When LiZrRhSi (F-43m, cubic) is calculated with WC (remark: without LO-TO splitting), the highest-frequency Γ mode without LO–TO splitting is 425 cm^-1.
We ran GFN1-xTB (tight binding) on Al3PAs2 (I-4m2) (on the lattice of Ga3PAs2) (remark: without LO-TO splitting) and found that its highest-frequency Γ mode without LO–TO splitting is 355 cm^-1.
We ran PET-MAD-S 1.6 (machine-learned potential) on Pt<sub>6</sub>In<sub>8</sub>Si (R-3, rhombohedral) (remark: without LO-TO splitting) and found that its highest-frequency Γ mode without LO–TO splitting is 298 cm^-1.
We ran optPBE-vdW on LiAgGe2 (P-6m2) (remark: without LO-TO splitting) and found that its highest-frequency Γ mode without LO–TO splitting is 373 cm^-1.
When UHg2 (P6/mmm) is calculated with PBEsol (remark: without LO-TO splitting), the highest-frequency Γ mode without LO–TO splitting is 121 cm^-1.
We ran PBEsol on CsLaS<sub>2</sub> (R-3m, rhombohedral) (under biaxial strain of +0.8% in the (11-20) plane) (remark: without LO-TO splitting) and found that its highest-frequency Γ mode without LO–TO splitting is 238 cm^-1.
We ran PET-OMAD-S+D3(BJ) (machine-learned potential) on C<sub>10</sub>H<sub>18</sub>Br<sub>2</sub>N<sub>4</sub>S<sub>2</sub>Sn (P-1, triclinic) (at p = 6 GPa) (remark: without LO-TO splitting) and found that its highest-frequency Γ mode without LO–TO splitting is 3232 cm^-1.
When YbMnIn5 (P4/mmm) is calculated with MACE-MPA-0 (machine-learned potential) (remark: without LO-TO splitting), the highest-frequency Γ mode without LO–TO splitting is 151 cm^-1.